First-principles data

crystal	case	functional	remark	E_t − E_v (-1/-2), 4H-SiC [eV]
C vacancy near the interface of SiO2 on 4H-SiC(11-20)	in 4H-SiC, 3.8 Å from interface 2, site coordinated by 4 Si	TASK	one site in one model; a metastable level in HSE06; includes a wider rearrangement of the stack; the carrier is trapped on other atoms nearby; the same calculation in HSE06 missed its lab check	2.17